With r²SCAN+rVV10, we obtain for Al3CuPt (P3m1) a theoretical band-gap energy of 0.00 eV.
With r2SCAN meta-GGA, we obtain for Th2NbVN6 (R3) a theoretical band-gap energy of 1.65 eV.
Calculations on HfSeS (P3m1) with HSE06 hybrid DFT yield a theoretical band-gap energy of 1.52 eV.
Calculations on BiAuNa2 (Cmme) with HSE06 hybrid DFT yield a theoretical band-gap energy of 0.35 eV.
With GGA-PBE, we obtain for SnNiCo3Mn3 (Pmm2) a theoretical band-gap energy of 0.00 eV.
Calculations on TiZr2I6 (P21/m) with r²SCAN+rVV10 yield a theoretical band-gap energy of 0.26 eV.
With HSE06 hybrid DFT, we obtain for Li2BaSrP2 (P-3m1) a theoretical band-gap energy of 1.68 eV.
Calculations on RbCsSe (P41) with r²SCAN+rVV10 yield a theoretical band-gap energy of 1.67 eV.
Calculations on K3SbSe4 (R3c) with HSE06 hybrid DFT yield a theoretical band-gap energy of 2.40 eV.
With r2SCAN meta-GGA, we obtain for La4Si2Bi (I-42d) a theoretical band-gap energy of 0.00 eV.
With HSE06 hybrid DFT, we obtain for ZrHfN3 (Pbam) a theoretical band-gap energy of 2.35 eV.
With HSE06 hybrid DFT, we obtain for Cu6TaNbS8 (P-4m2) a theoretical band-gap energy of 2.73 eV.
With PBE0, we obtain for Hf2Sr2BaO7 (I4/mmm) a theoretical band-gap energy of 5.93 eV.
Calculations on MgB2O4 (C2/c) with HSE06 hybrid DFT yield a theoretical band-gap energy of 7.10 eV.
Calculations on BaSi2O4S (F-43m) with HSE06 hybrid DFT yield a theoretical band-gap energy of 3.73 eV.
With r2SCAN meta-GGA, we obtain for Al3Bi2Na2F17 (C2/m) a theoretical band-gap energy of 4.29 eV.